## hafnium zirconium oxide HfZrO$_{4}$ [Pc], Fe on the Hf site, polar orthorhombic phase, Hf and Zr in alternate (001) planes, charge -1, spin 5/2, about C1 symmetry, nucleus: Zr with 7 O at 2.02 to 2.29 Å, 3.59 Å from the atom with the most spin
hybrid DFT (HSE06) results
remark: hardly checked against measurements for such a metal; the isotropic part lacks core polarization
axial ⁹¹Zr hyperfine coupling b (A∥ = a + 2b): -0.29 MHz

## α-cristobalite SiO2(101) with 4.9 single silanols per nm², surface O atom (bonded to H and Si, and to Mo of the adsorbate; donating an H bond to O; 0.3 Å below the adsorbate-free surface's top heavy atom) beside intact adsorbed MoOCl4, coverage 0.61 per nm²
PBEsol ΔSCF on r²SCAN+rVV10 geometries results
remark: its lab check passed, but had no case like this
core-level O 1s binding energy (from the vacuum level of the adsorbate-free surface, calibrated to one measured line): 538.60 eV
core-level O 1s binding-energy shift (relative to the substrate's own line): 0.66 eV

## CuAl2 [I4/mcm], Ti-O pair (Ti on Al's site and interstitial O), θ phase structure, 96-site supercell, 2.05 Å apart, sharing no host neighbours, O beside 3 Al
DFT (r2SCAN) results
change in the relaxation volume on pairing: 1.1 Å³
largest displacement of a host atom: 0.24 Å
Bader charge of Ti: 1.35 e
shortest Ti-Cu distance: 2.60 Å
displacement of Ti off the lattice site: 0.11 Å
Bader charge of O: -1.74 e

## alpha-SnO [P4/nmm], interstitial Cr, in the growth that favours it most, with chemical potentials relative to the elements of -1.87 eV for Cr
r²SCAN+rVV10 with HSE06 band edges results
remark: an unsure finite-size correction; a lower state may be missing; the defect may not keep this charge in a larger cell; not checked against measurements
formation energy with Fermi level at valence band top (charge +2): 3.58 eV